With PW6B95-D3(BJ)//ωB97X-D3(BJ), we obtain for the gas-phase protolysis TiCpCl3 + HCOOH → Ti(HCOO)Cl3 + CpH (remark: the same calculation in ωB97M-V missed its lab check on transition metals' reaction enthalpies) an enthalpy of reaction at 298 K of 60.6 kJ mol⁻¹.
With LAK on r2SCAN geometries, we obtain for an O atom (bonded to 2 In and 1 Zn; 3.76 Å from the defect) at interstitial H (charge +1; as a hydroxyl; nearest metals Zn at 2.5 Å, Zn at 2.5 Å, Zn at 2.5 Å, Zn at 2.6 Å and Zn at 2.8 Å) in amorphous mixed oxide of indium, gallium and zinc in the atomic proportions 5:1:6 (remark: such values missed their lab check; a learned potential made the glass; includes a lasting rearrangement of the glass) a ¹⁷O NMR quadrupolar coupling parameter C_Q of 4.10 MHz.